crystal; symmetry; method; result
potassium silver zinc fluoride (K3AgZn2F9); No. 164; r²SCAN; "⟨V_Bader⟩(K) 18.7 Å^3; ⟨V_Bader⟩(Ag) 14.4 Å^3; ⟨V_Bader⟩(Zn) 8.2 Å^3; ⟨V_Bader⟩(F) 14.0 Å^3"
zirconium palladium germanide (ZrPd3Ge2); No. 26; r²SCAN; "⟨V_Bader⟩(Zr) 13.8 Å^3; ⟨V_Bader⟩(Pd) 18.0 Å^3; ⟨V_Bader⟩(Ge) 15.5 Å^3"
C3H6N8Na2O4; No. 2; r²SCAN+rVV10; "⟨V_Bader⟩(Na) 8.6 Å^3; ⟨V_Bader⟩(C) 6.9 Å^3; ⟨V_Bader⟩(O) 18.7 Å^3; ⟨V_Bader⟩(N) 13.6 Å^3; ⟨V_Bader⟩(H) 1.9 Å^3"
Am3Si4; Immm; r²SCAN; "⟨V_Bader⟩(Am) 23.1 Å^3; ⟨V_Bader⟩(Si) 20.9 Å^3"
intermetallic BaMg2InGa; No. 107; r²SCAN; "⟨V_Bader⟩(Ba) 29.7 Å^3; ⟨V_Bader⟩(Mg) 10.2 Å^3; ⟨V_Bader⟩(In) 46.5 Å^3; ⟨V_Bader⟩(Ga) 42.5 Å^3"
Sr11Ru4O24; I41/a; r²SCAN; "⟨V_Bader⟩(Sr) 16.0 Å^3; ⟨V_Bader⟩(Ru) 9.0 Å^3; ⟨V_Bader⟩(O) 13.8 Å^3"
PdAu2Bi2Sb2; C2/m; r²SCAN+rVV10; "⟨V_Bader⟩(Pd) 19.2 Å^3; ⟨V_Bader⟩(Au) 23.9 Å^3; ⟨V_Bader⟩(Bi) 26.6 Å^3; ⟨V_Bader⟩(Sb) 25.5 Å^3"
TlO(OH); Pmn21; r²SCAN; "⟨V_Bader⟩(Tl) 16.0 Å^3; ⟨V_Bader⟩(O) 13.9 Å^3; ⟨V_Bader⟩(H) 1.4 Å^3"